Formula  System  Functional  Remark  Electron affinity [eV]
PbCl2  sheet  GGA-PBE  -  4.5
tungsten(IV) telluride (WTe₂)  two-dimensional crystal, -0.8% uniaxial strain in its plane, at right angles to a shortest lattice vector  r²SCAN+rVV10  -  3.7
plumbous oxide (PbO)  two-dimensional crystal, +6% uniaxial strain in its plane, at right angles to a shortest lattice vector  GGA-PBE  -  2.0
GaSBr  sheet, on the lattice of CrSBr  GGA-PBE  -  4.6
tungsten(IV) selenide (WSe₂)  two-dimensional crystal  rSCAN  -  3.7
GaIn₃Se₂Te₂  two-dimensional crystal, +1% uniaxial strain in its plane, at right angles to a shortest lattice vector  LDA  doubtful  4.6
BiSb₃Te₆  two-dimensional crystal, +2% biaxial strain in its plane  HSEsol  -  4.8
platinum(IV) selenide (PtSe₂)  two-dimensional crystal  GGA-PBEsol  -  4.3